compound  symmetry  functional  result
PdInSn2  P21/m  r2SCAN meta-GGA  plasma frequency 5.84 eV; Fermi velocity vF (rms) 8.64 ×10⁵ m/s; ρ0λ product 13.2 ×10⁻¹⁶ Ω m²; minimum plasma energy ħω_p 5.50 eV; maximum plasma energy ħω_p 6.17 eV; resistivity scaling figure of merit ρλ for the best axis 12.2 ×10⁻¹⁶ Ω m²
tetragonal Ti₂AgAl  #123  r2SCAN meta-GGA  plasma frequency 4.59 eV; Fermi velocity vF (rms) 4.82 ×10⁵ m/s; ρ0λ product 12.4 ×10⁻¹⁶ Ω m²; minimum plasma energy ħω_p 3.73 eV; maximum plasma energy ħω_p 4.97 eV; resistivity scaling figure of merit ρλ for the best axis 11.0 ×10⁻¹⁶ Ω m²
cubic ordered Sr₀.₅Ca₀.₅Au₃  #200  r2SCAN meta-GGA  plasma frequency 5.50 eV; Fermi velocity vF (rms) 9.43 ×10⁵ m/s; ρ0λ product 15.9 ×10⁻¹⁶ Ω m²
rhombohedral V₆Rh₁₂Zn  #148  r2SCAN meta-GGA  plasma frequency 2.10 eV; Fermi velocity vF (rms) 1.72 ×10⁵ m/s; ρ0λ product 21.2 ×10⁻¹⁶ Ω m²; minimum plasma energy ħω_p 2.00 eV; maximum plasma energy ħω_p 2.28 eV; resistivity scaling figure of merit ρλ for the best axis 18.2 ×10⁻¹⁶ Ω m²
monoclinic Mn₃IBr₇  #8  r2SCAN+U+rVV10  plasma frequency 0.91 eV; Fermi velocity vF (rms) 1.31 ×10⁵ m/s; ρ0λ product 84.8 ×10⁻¹⁶ Ω m²; minimum plasma energy ħω_p 0.53 eV; maximum plasma energy ħω_p 1.17 eV; resistivity scaling figure of merit ρλ for the best axis 58.3 ×10⁻¹⁶ Ω m²
monoclinic CrFe₂Pd₈  #12  r2SCAN meta-GGA  plasma frequency 3.55 eV; Fermi velocity vF (rms) 3.69 ×10⁵ m/s; ρ0λ product 18.8 ×10⁻¹⁶ Ω m²; minimum plasma energy ħω_p 3.17 eV; maximum plasma energy ħω_p 4.01 eV; resistivity scaling figure of merit ρλ for the best axis 15.4 ×10⁻¹⁶ Ω m²
tetragonal Sc₂Ti₂Sn₂O  #139  r2SCAN meta-GGA  plasma frequency 2.01 eV; Fermi velocity vF (rms) 2.30 ×10⁵ m/s; ρ0λ product 31.1 ×10⁻¹⁶ Ω m²; minimum plasma energy ħω_p 1.69 eV; maximum plasma energy ħω_p 2.16 eV; resistivity scaling figure of merit ρλ for the best axis 27.9 ×10⁻¹⁶ Ω m²
tetragonal SrMgGaSn₂  #119  r2SCAN meta-GGA  plasma frequency 4.30 eV; Fermi velocity vF (rms) 7.41 ×10⁵ m/s; ρ0λ product 21.5 ×10⁻¹⁶ Ω m²; minimum plasma energy ħω_p 3.49 eV; maximum plasma energy ħω_p 5.57 eV; resistivity scaling figure of merit ρλ for the best axis 13.9 ×10⁻¹⁶ Ω m²
orthorhombic Sr₃Zn₉Ga₂  #71  r2SCAN meta-GGA  plasma frequency 4.36 eV; Fermi velocity vF (rms) 6.03 ×10⁵ m/s; ρ0λ product 17.2 ×10⁻¹⁶ Ω m²; minimum plasma energy ħω_p 3.85 eV; maximum plasma energy ħω_p 4.93 eV; resistivity scaling figure of merit ρλ for the best axis 13.1 ×10⁻¹⁶ Ω m²
hexagonal Sc₃Ru₂PdGa₃  #189  r2SCAN meta-GGA  plasma frequency 3.55 eV; Fermi velocity vF (rms) 3.63 ×10⁵ m/s; ρ0λ product 16.0 ×10⁻¹⁶ Ω m²; minimum plasma energy ħω_p 2.91 eV; maximum plasma energy ħω_p 4.57 eV; resistivity scaling figure of merit ρλ for the best axis 10.2 ×10⁻¹⁶ Ω m²
monoclinic Ca₆Pd₃Pt  #11  r2SCAN meta-GGA  plasma frequency 2.40 eV; Fermi velocity vF (rms) 3.84 ×10⁵ m/s; ρ0λ product 35.2 ×10⁻¹⁶ Ω m²; minimum plasma energy ħω_p 1.98 eV; maximum plasma energy ħω_p 2.59 eV; resistivity scaling figure of merit ρλ for the best axis 29.4 ×10⁻¹⁶ Ω m²
Fe5CuAl6  Cmmm  r2SCAN meta-GGA  plasma frequency 2.21 eV; Fermi velocity vF (rms) 2.89 ×10⁵ m/s; ρ0λ product 32.0 ×10⁻¹⁶ Ω m²; minimum plasma energy ħω_p 2.07 eV; maximum plasma energy ħω_p 2.36 eV; resistivity scaling figure of merit ρλ for the best axis 25.9 ×10⁻¹⁶ Ω m²
orthorhombic Ca₆Au₅Bi  #65  r2SCAN meta-GGA  plasma frequency 3.93 eV; Fermi velocity vF (rms) 5.45 ×10⁵ m/s; ρ0λ product 19.1 ×10⁻¹⁶ Ω m²; minimum plasma energy ħω_p 3.35 eV; maximum plasma energy ħω_p 4.50 eV; resistivity scaling figure of merit ρλ for the best axis 14.9 ×10⁻¹⁶ Ω m²
rhombohedral Ca₃Pd₇Cu₂  #166  r2SCAN meta-GGA  plasma frequency 3.45 eV; Fermi velocity vF (rms) 4.81 ×10⁵ m/s; ρ0λ product 21.0 ×10⁻¹⁶ Ω m²; minimum plasma energy ħω_p 2.78 eV; maximum plasma energy ħω_p 3.74 eV; resistivity scaling figure of merit ρλ for the best axis 18.0 ×10⁻¹⁶ Ω m²
tetragonal RhPt₆Al  #123  r2SCAN meta-GGA  plasma frequency 5.05 eV; Fermi velocity vF (rms) 3.63 ×10⁵ m/s; ρ0λ product 8.38 ×10⁻¹⁶ Ω m²; minimum plasma energy ħω_p 4.52 eV; maximum plasma energy ħω_p 5.29 eV; resistivity scaling figure of merit ρλ for the best axis 7.78 ×10⁻¹⁶ Ω m²
HfAg  P4/nmm  r2SCAN meta-GGA  plasma frequency 4.38 eV; Fermi velocity vF (rms) 5.15 ×10⁵ m/s; ρ0λ product 13.9 ×10⁻¹⁶ Ω m²; minimum plasma energy ħω_p 3.74 eV; maximum plasma energy ħω_p 4.67 eV; resistivity scaling figure of merit ρλ for the best axis 12.2 ×10⁻¹⁶ Ω m²
tetragonal Rb₃Cr₂Cl₇  #139  r2SCAN+U+rVV10  plasma frequency 1.65 eV; Fermi velocity vF (rms) 4.44 ×10⁵ m/s; ρ0λ product 94.8 ×10⁻¹⁶ Ω m²; minimum plasma energy ħω_p 0.14 eV; maximum plasma energy ħω_p 2.01 eV; resistivity scaling figure of merit ρλ for the best axis 63.4 ×10⁻¹⁶ Ω m²
LaCo2GaN  Cmcm  r2SCAN meta-GGA  plasma frequency 1.78 eV; Fermi velocity vF (rms) 2.18 ×10⁵ m/s; ρ0λ product 36.1 ×10⁻¹⁶ Ω m²; minimum plasma energy ħω_p 1.38 eV; maximum plasma energy ħω_p 2.02 eV; resistivity scaling figure of merit ρλ for the best axis 27.0 ×10⁻¹⁶ Ω m²
orthorhombic Pd₅GaAl₂  #55  r2SCAN meta-GGA  plasma frequency 3.72 eV; Fermi velocity vF (rms) 4.47 ×10⁵ m/s; ρ0λ product 17.9 ×10⁻¹⁶ Ω m²; minimum plasma energy ħω_p 3.51 eV; maximum plasma energy ħω_p 4.02 eV; resistivity scaling figure of merit ρλ for the best axis 15.0 ×10⁻¹⁶ Ω m²
monoclinic Ti₅NbC₆  #12  r2SCAN meta-GGA  plasma frequency 4.62 eV; Fermi velocity vF (rms) 6.70 ×10⁵ m/s; ρ0λ product 15.6 ×10⁻¹⁶ Ω m²; minimum plasma energy ħω_p 4.54 eV; maximum plasma energy ħω_p 4.69 eV; resistivity scaling figure of merit ρλ for the best axis 15.1 ×10⁻¹⁶ Ω m²
YMgZn4  P6/mmm  r2SCAN meta-GGA  plasma frequency 5.82 eV; Fermi velocity vF (rms) 6.97 ×10⁵ m/s; ρ0λ product 10.7 ×10⁻¹⁶ Ω m²; minimum plasma energy ħω_p 5.54 eV; maximum plasma energy ħω_p 5.96 eV; resistivity scaling figure of merit ρλ for the best axis 10.2 ×10⁻¹⁶ Ω m²
rhombohedral Li₄MnTi₃S₈  #166  r2SCAN meta-GGA  plasma frequency 1.51 eV; Fermi velocity vF (rms) 2.56 ×10⁵ m/s; ρ0λ product 56.9 ×10⁻¹⁶ Ω m²; minimum plasma energy ħω_p 0.16 eV; maximum plasma energy ħω_p 1.85 eV; resistivity scaling figure of merit ρλ for the best axis 38.1 ×10⁻¹⁶ Ω m²
cubic HfRhPtIn  #216  r2SCAN meta-GGA  plasma frequency 5.20 eV; Fermi velocity vF (rms) 5.92 ×10⁵ m/s; ρ0λ product 11.0 ×10⁻¹⁶ Ω m²
HfTi5N4  C2/m  r2SCAN meta-GGA  plasma frequency 3.14 eV; Fermi velocity vF (rms) 2.94 ×10⁵ m/s; ρ0λ product 15.4 ×10⁻¹⁶ Ω m²; minimum plasma energy ħω_p 2.52 eV; maximum plasma energy ħω_p 3.61 eV; resistivity scaling figure of merit ρλ for the best axis 11.5 ×10⁻¹⁶ Ω m²
orthorhombic Pd₈AuSi₂  #71  r2SCAN meta-GGA  plasma frequency 4.41 eV; Fermi velocity vF (rms) 5.45 ×10⁵ m/s; ρ0λ product 14.9 ×10⁻¹⁶ Ω m²; minimum plasma energy ħω_p 3.98 eV; maximum plasma energy ħω_p 4.76 eV; resistivity scaling figure of merit ρλ for the best axis 13.9 ×10⁻¹⁶ Ω m²
tetragonal YbOs₂Si₂  #139  r2SCAN meta-GGA  plasma frequency 3.10 eV; Fermi velocity vF (rms) 2.35 ×10⁵ m/s; ρ0λ product 14.7 ×10⁻¹⁶ Ω m²; minimum plasma energy ħω_p 2.14 eV; maximum plasma energy ħω_p 3.49 eV; resistivity scaling figure of merit ρλ for the best axis 12.3 ×10⁻¹⁶ Ω m²
PtAu5  C2/m  r2SCAN meta-GGA  plasma frequency 7.07 eV; Fermi velocity vF (rms) 10.3 ×10⁵ m/s; ρ0λ product 10.5 ×10⁻¹⁶ Ω m²; minimum plasma energy ħω_p 6.60 eV; maximum plasma energy ħω_p 7.46 eV; resistivity scaling figure of merit ρλ for the best axis 9.91 ×10⁻¹⁶ Ω m²
monoclinic AgAuSe  #12  r2SCAN meta-GGA  plasma frequency 1.26 eV; Fermi velocity vF (rms) 4.71 ×10⁵ m/s; ρ0λ product 158 ×10⁻¹⁶ Ω m²; minimum plasma energy ħω_p 1.07 eV; maximum plasma energy ħω_p 1.41 eV; resistivity scaling figure of merit ρλ for the best axis 122 ×10⁻¹⁶ Ω m²
triclinic TiV₅  #2  r2SCAN meta-GGA  plasma frequency 3.83 eV; Fermi velocity vF (rms) 2.77 ×10⁵ m/s; ρ0λ product 10.0 ×10⁻¹⁶ Ω m²; minimum plasma energy ħω_p 3.77 eV; maximum plasma energy ħω_p 3.95 eV; resistivity scaling figure of merit ρλ for the best axis 9.21 ×10⁻¹⁶ Ω m²
monoclinic MnSb₂O₆ (manganese(II) antimonate)  #12  r2SCAN+U  plasma frequency 0.77 eV; Fermi velocity vF (rms) 1.37 ×10⁵ m/s; ρ0λ product 165 ×10⁻¹⁶ Ω m²; minimum plasma energy ħω_p 0.68 eV; maximum plasma energy ħω_p 0.84 eV; resistivity scaling figure of merit ρλ for the best axis 125 ×10⁻¹⁶ Ω m²
orthorhombic MoCo₂Ir  #63  r2SCAN meta-GGA  plasma frequency 2.89 eV; Fermi velocity vF (rms) 2.83 ×10⁵ m/s; ρ0λ product 19.1 ×10⁻¹⁶ Ω m²; minimum plasma energy ħω_p 2.80 eV; maximum plasma energy ħω_p 3.04 eV; resistivity scaling figure of merit ρλ for the best axis 16.2 ×10⁻¹⁶ Ω m²
HfRuIn5  P4/mmm  r2SCAN meta-GGA  plasma frequency 4.77 eV; Fermi velocity vF (rms) 6.56 ×10⁵ m/s; ρ0λ product 15.1 ×10⁻¹⁶ Ω m²; minimum plasma energy ħω_p 4.17 eV; maximum plasma energy ħω_p 5.04 eV; resistivity scaling figure of merit ρλ for the best axis 13.5 ×10⁻¹⁶ Ω m²